Calculated properties

DD-PBE0 on HSE06 geometries run on 4H-SiC, Si-on-C antisite complexed with a Si-on-C antisite, 4H polytype, charge +1, spin 1/2, on the hexagonal site of C and the hexagonal site of C, about Cs symmetry, nucleus: C with 4 Si at 1.87 to 1.90 Å, 3.22 Å from the atom with the most spin, mean of 2 alike finished: ¹³C Fermi contact term a = 14.3 MHz, ¹³C anisotropic hyperfine parameter b (A∥ = a + 2b) = 10.2 MHz, spin density integrated over the atom's Voronoi cell = 0.088 electrons